First-principles data

Formula	Symmetry	Functional	Volume [Å³ per atom]
NpCeNa$_2$Br$_8$	P-1, #2	r2SCAN+U	35